First-principles data

When ordered Sc$_{0.5}$Al$_{0.5}$N [P4/mmm, #123] (under biaxial strain of +1.6% in the (110) plane, other dimensions fixed) is calculated with DFT (PBEsol) (remark: without LO-TO splitting), the highest-frequency Γ mode without LO–TO splitting is 593 1/cm.

We ran DFT (PBEsol) on La$_2$FeAlO$_6$ [R$\bar{3}$, #148] (uniaxially strained by -4.5% along [0001]) and found that its net spin moment is 0.10 μB/atom.

When InScAl2O6 [P21/c] is calculated with SevenNet-0+D3(BJ) (machine-learned potential), the atomic volume is 11.0 A^3/atom.

When ScV$_2$N$_2$Br [P$\bar{6}$m2, #187] is calculated with r2SCAN+rVV10, the density of electronic states g(E) within roughly 0.2 eV on either side of the Fermi level is 0.703 states/eV per atom.